amorphous InGaZnO4, In atom (neighbours O at 2.13, 2.16, 2.17, 2.23, 2.26 and 2.36 Å; nearest metal Zn at 3.14 Å; 3.94 Å from the defect) at an O vacancy (charge +1; the missing O was bonded to 2 Ga and 1 Zn; nearest metals Ga at 1.7 Å, Ga at 1.8 Å, Zn at 2.0 Å, In at 3.7 Å and Zn at 3.8 Å) by LAK on r2SCAN geometries (remark: not checked against measurements; a learned potential made the glass; the isotropic part lacks core polarization; this form is never the stable one in HSE06) → A_iso(¹¹⁵In) 242 MHz, smallest-magnitude eigenvalue of the In-115 hyperfine matrix 233 MHz, ¹¹⁵In HFCC (intermediate-magnitude principal component) 234 MHz, largest-magnitude principal value of the ¹¹⁵In hyperfine tensor 260 MHz